First-principles data

Ti2NbGe6 (C222), (001) surface, 6.7 Å film | vdW-DF2 | E_vac − E_F: 4.17 eV
(10-10)-oriented intermetallic Ti2Ru3Ga surface (P-3m1), 7.4-Å-thick slab | DFT-PBEsol | E_vac − E_F: 4.18 eV
La2Rh3CuAl4 (P-4m2), Ag substituting for Rh (4-fold site), 1 in 12 | SevenNet-l3i5 (machine-learned potential) | energy of substitution: 1.18 eV
3R-Lu2CCl2, ultrathin sheet, 1 ML | HSE06+BSE (remark: doubtful) | lowest direct exciton binding energy: 0.565 eV | E_opt (first bright exciton): 1.361 eV